Crystal & Case & Theory & Remark & Nuclear quadrupole interaction constant C_Q(¹¹⁵In) [MHz] \\
\hline
amorphous In-Zn-O with In:Zn = 1:1 & In atom (bonded to 5 O at 2.11 to 2.18 Å), non-defective cell, melt-quench realization 6 & LAK on r2SCAN geometries & such values missed their lab check, which had only other elements; a learned potential made the glass & 131 \\